Q: What does r2SCAN+rVV10 give for initially bare RuAl(110), after adsorbing 12.0 H per nm² (1.00 nm² cell) (remark: r2SCAN+rVV10's magnetism here may be an artefact)?
A: The mean net atomic charge (Bader) before modification, surface Ru that gains 2 added H neighbours is -1.83 e, the average Bader charge on surface Ru atoms with 2 added H, after surface modification is -1.49 e, the mean d(Ru–Al) of intact back bonds, pre-modification, surface Ru receiving 2 added H is 2.577 Å and the mean Ru–Al back-bond length after modification, intact back bonds of surface Ru bonded to 2 added H is 2.596 Å.

Task: estimate the transition-state theory on PBEsol result for one adsorbed Rh atom at an A-type step (square microfacet) of Rh(111) with an alternating Rh–Zn step edge (remark: the same calculation in r2SCAN+rVV10 missed its lab check on barriers; the added element's arrangement is assumed; only a scale, as the barrier is under 3 kT).
Answer: on-terrace surface-diffusion hopping rate per path at 400 °C 1.5e+11 s⁻¹

Q: What does r2SCAN+rVV10 give for the band of the antisymmetric Si-H stretch of SiH2 bonded to Ge and Si (one mode per cell) at the reacting site after the step Si2H6(g) → Si2H5* + H* (at neighbouring atoms of two dimers in one row (bare Si and bare Ge)) on adsorbate-free Si(001)-(2x1) (2.4 nm² cell) (remark: not checked against measurements; this method's intensities are noisy on Si and Ge, and weak ones by twofold or more; the product may have lower forms)?
A: The out-of-plane IR intensity per cell is 0.1 km/mol.

Task: estimate the LAK on r2SCAN geometries result for an O atom (neighbours In at 2.10 Å (which has 5 O), In at 2.13 Å (5 O), In at 2.18 Å (6 O); 2.51 Å from the defect) at interstitial H (charge -1; as H on metal; nearest metals Zn at 1.7 Å, Zn at 1.7 Å, Ga at 2.2 Å, In at 2.8 Å and In at 3.0 Å) in amorphous InGaZnO4 (remark: such values missed their lab check; a learned potential made the glass; usually not the lowest form at this charge; the sign means little, as η is near 1).
Answer: ¹⁷O quadrupole coupling constant (C_Q) -5.28 MHz and EFG asymmetry parameter η 0.94

Q: What does RPBE + transition-state theory with a kT/h prefactor give for an O vacancy near the interface of nitrided SiO2 on Si(001) (1.1 Å into the Si from interface 1, total charge 0, reaction: Si-Si + H2 → Si-H + H-Si) (remark: one path at one site in one model; not checked against measurements)?
A: The lg(kf/s⁻¹), ZPE-corrected, at 125 °C is -8.8, the lg(kf/s⁻¹), ZPE-corrected, at 400 °C is 0.3, the decadic logarithm of the ZPVE-corrected rate constant of the reverse reaction in s⁻¹ at 125 °C is -3.7 and the decadic logarithm of the ZPVE-corrected rate constant of the reverse reaction in s⁻¹ at 400 °C is 3.3.

Task: estimate the r2SCAN+rVV10 result for monoclinic (P21/c) ZrO2 with Nd on 6.25% of the cation sites and compensating vacancies on 1.56% of the O sites (stress-free, one quasi-random Zr30Nd2O63 cell) (remark: not checked against measurements).
Answer: energy relative to the polar orthorhombic Pca2_1 phase -13.6 meV per formula unit

Task: estimate the HSE06 + transition-state theory with a kT/h prefactor result for an O vacancy near the interface of HfO2/SiO2 on Si(001) (model 2) (0.8 Å into the amorphous SiO2 from interface 1, the upper (001) face of Si against SiO2, total charge 0, reaction: Si-Si + H2O → Si-OH + H-Si) (remark: one path at one site in one model; not checked against measurements).
Answer: lg(kf/s⁻¹), ZPE-corrected, at 125 °C 0.3, lg(kf/s⁻¹), ZPE-corrected, at 400 °C 5.7, decadic logarithm of the ZPVE-corrected rate constant of the reverse reaction in s⁻¹ at 125 °C -22.3 and decadic logarithm of the ZPVE-corrected rate constant of the reverse reaction in s⁻¹ at 400 °C -7.7

Task: estimate the r2SCAN + Landauer transport result for the Cu/TaN/Cu sandwich with fcc (111) metal and a 11-plane, Ta-terminated B1 TaN(111) interlayer (listed from the bottom up, matched at 13:9:13 surface cells, strained by up to 1.5%, each crystal's close-packed rows turned from the last one's by 14° then 14°, the two leads aligned) (remark: this method missed its lab check on sharp joins of pure metals; an idealized interface; a lower structure may exist).
Answer: specific resistance 3.07 fΩ m², average reflection probability R 77.3 % and Landauer conductance per unit cross-sectional area 0.2521 ×10¹⁵ S/m²

Q: What does HSE06 give for B2 LuIr [#221] (r2SCAN structure)?
A: The resistivity–mean free path product, constant-λ approximation is 21.9 ×10⁻¹⁶ Ω m².

Q: What does transition-state theory on rev-vdW-DF2//r2SCAN+rVV10 give for bis(cyclopentadienyl)dimethylhafnium adsorbed on a full inhibitor layer of butanethiol (bound by BuSH + OH* → C4H9S* + H2O; 3.3 per nm²) on amorphous HfO2 with 6.7 OH per 100 Å² of surface (1.19 nm² cell, gas at 10 Pa) (remark: not checked against measurements; one patch of a glass that a learned potential made; with estimated vibrations)?
A: The log10 of the equilibrium fractional coverage by the intact molecule at 250 °C, ignoring reactions is -8.9.

Q: What does r2SCAN+rVV10 give for the band of the antisymmetric deformation of CH3 bonded to Ru and Si (mixed with the antisymmetric deformation of CH3 bonded to Si; the higher in wavenumber of 2 such; 2 modes per cell) at the reacting site before the step Cl* + SiMe3* → SiMe3Cl (earlier: SiMe3Cl dissociates at its bond to Cl) on clean (0001) surface of ruthenium (1.0 nm² cell) (remark: such values missed their lab check in r2SCAN+rVV10)?
A: The intensity-weighted mean harmonic frequency is 1428 cm-1 and the harmonic wavenumber after deuteration (H → D) is 1034 cm-1.

Q: What does PBEsol on r2SCAN+rVV10 geometries give for the Ruddlesden-Popper form of Sr3Hf2O7 ((001) film at +2% biaxial strain, space group Cmc21, the ideal Ruddlesden-Popper cell's axes a ≤ b) (remark: not checked against measurements)?
A: The a-axis Born effective charge averaged over the O atoms is -2.64 e, the mean Born effective charge Z*bb of O is -2.64 e and the avg. O Born effective charge (BEC, cc component) is -2.62 e.

Q: What does optB88-vdW//rev-vdW-DF2 give for the reaction CH3CH2CH2CH2* → CH3CH2CH2CH* + H* on Si-terminated Mo3Si(110) (remark: the same calculation in rev-vdW-DF2 missed its lab check)?
A: The activation energy from the adsorbed reactant is 1.06 eV.

Task: estimate the r2SCAN molecular dynamics result for the N primary knock-on atom (PKA) in AlN [#186] (wurtzite structure, bonded to 4 Al, 192-atom cell at 0 K, kicked about 3° off [10-10], 59° from pointing at a bonded neighbour, on a line that passes 0.5 Å from the Al atom 3.6 Å ahead) (remark: not checked against measurements; from the kinematics of one head-on collision with a free atom).
Answer: threshold H ion energy for any lasting displacement damage 59.9 eV, threshold He ion energy for any lasting displacement damage 21.7 eV, threshold B ion energy for any lasting displacement damage 15.3 eV, threshold F ion energy for any lasting displacement damage 15.4 eV, threshold Ar ion energy for any lasting displacement damage 19.5 eV and threshold As ion energy for any lasting displacement damage 28.3 eV

Task: estimate the r2SCAN result for Zr-for-Ni substitution at the Σ5 (310)[001] symmetric tilt grain boundary in NiAl of CsCl type (substituting on the most compressed Ni site, one solute atom per 0.78 nm²) (remark: not checked against measurements).
Answer: segregation energy relative to a substitutional site in bulk NiAl (negative = favorable segregation) -1.16 eV

Task: estimate the r2SCAN+rVV10 result for the reaction Zr(acac)3* + F* → Zr vacancy + ZrF(acac)3(g) at a top Zr atom (originally bonded to 6 F) on β-ZrF4(-111) slab (1.80 nm² cell) (remark: not checked against measurements).
Answer: energy cost of releasing the etch product from the surface into the gas phase 2.85 eV

Q: What does LAK ΔSCF on r2SCAN geometries give for a Ga atom (neighbours O at 1.86, 1.88 and 1.90 Å; H at 1.58 Å; nearest metal Zn at 3.08 Å; 1.58 Å from the defect) at interstitial H (charge -1; as H on metal; nearest metals Ga at 1.6 Å, In at 2.5 Å, Zn at 3.3 Å, Zn at 3.3 Å and In at 3.3 Å) in amorphous In-Ga-Zn oxide (In:Ga:Zn = 2:2:1) (remark: not checked against measurements; a learned potential made the glass; usually not the lowest form at this charge; without the cell's charged background, about 0.2 eV higher per unit of positive charge)?
A: The Ga 2p core-level shift (CLS) from the mean Ga binding energy in the pristine film is -0.37 eV.

Task: estimate the r2SCAN+rVV10 result for Mg-Si co-doped wurtzite AlN with 16.7% Mg and 16.7% Si on the cation sites ((0001) film at -2% biaxial strain, one quasi-random Al32Mg8Si8N48 cell, single domain).
Answer: clamped-ion piezoelectric constant e33 -0.51 C m⁻², internal-strain term of e33 1.60 C m⁻² and elastic constant C33 without internal-strain relaxation 508 GPa

Task: estimate the r2SCAN with HSE06 band edges result for Ru in an interstitial position (Ru_i) in ferroelectric LiTaO3 [#161] (in the growth that favours it most, with chemical potentials relative to the elements of 0 eV for Ru) (remark: a lower state may be missing; not checked against measurements).
Answer: formation energy E_f of the defect with charge +3 for a Fermi level at the top of the valence band -6.57 eV, formation energy E_f of the defect with charge +2 for a Fermi level at the top of the valence band -3.83 eV, formation energy E_f of the defect with charge 0 for a Fermi level at the top of the valence band 5.22 eV and formation energy with the Fermi level at midgap 1.59 eV

Q: What does transition-state theory on r2SCAN+rVV10 give for the reaction H* + H* → H2(g) (recombinative desorption) at the two atoms of one dimer (Si-H and Si-H) on H-covered Si0.25Ge0.75(001)-2×1 (2.51 nm² cell) (remark: this method missed its lab check on barriers; one random arrangement of the alloy)?
A: The decadic logarithm of the kinetic constant for passing over the barrier, k in s⁻¹, at 300 °C is -9.2, the decadic logarithm of the kinetic constant for passing over the barrier, k in s⁻¹, at 400 °C is -5.8 and the decadic logarithm of the kinetic constant for passing over the barrier, k in s⁻¹, at 500 °C is -3.3.

Task: estimate the ωB97X-D3(BJ) result for gaseous MoCl(NMe2)⁺ (quartet, cation of: chloro(dimethylamido)molybdenum).
Answer: charge on the Mo atom from Hirshfeld population analysis (HPA) 0.79 e, charge on the Cl atom from Hirshfeld population analysis (HPA) -0.11 e, net Hirshfeld charge on the dimethylamide ligand 0.32 e, unpaired spin population on molybdenum from Hirshfeld analysis 2.91, unpaired spin population on chlorine from Hirshfeld analysis 0.13 and dimethylamido ligand spin population from Hirshfeld analysis -0.03

Q: What does PBEsol ΔSCF on r2SCAN+rVV10 geometries give for a surface Si atom (bonded to 3 O, and to C of the adsorbate; 1.0 Å below the adsorbate-free surface's top heavy atom) beside reacted CH2 (turned into CH3O (with OH from the slab, on Si)) on α-quartz SiO2(0001) with a geminal silanol surface concentration of 9.7 × 10¹⁴ cm⁻² (coverage 0.70 per nm²) (remark: its lab check passed, but had no case like this; other products may be lower)?
A: The EB(Si 2p3/2) (adsorbate-free surface E_vac = 0, calibrated to one experimental line) is 107.87 eV and the Si 2p3/2 CLS relative to the substrate component is -0.57 eV.

Task: estimate the HSE06+rVV10 on r2SCAN+rVV10 geometries result for one W atom on free-standing monolayer h-BN with a single B vacancy whose 3 rim atoms are replaced by O (remark: not checked against measurements; the top is a crossing of two electronic states; a trap on the path costs more to leave; assumes that the spin changes freely).
Answer: penetration barrier through the sheet from the landing site 2.35 eV

Q: What does harmonic transition-state theory on r2SCAN+rVV10//rev-vdW-DF2 give for N2H4* → NH2NH* + H* on Mo(110) already carrying 6.2 × 10¹⁴ Br adatoms/cm² (slab area 1.12 × 10⁻¹⁴ cm² per cell) (remark: the same calculation in rev-vdW-DF2 missed its lab check on clean surfaces' barriers)?
A: The log10 of the forward rate constant in s⁻¹ at 200 °C is 6.6, the log10 of the forward rate constant in s⁻¹ at 300 °C is 7.7, the log10 of the forward rate constant in s⁻¹ at 400 °C is 8.5 and the 300 °C reverse rate constant per site at unit coverages, log10(k/s⁻¹) is -2.4.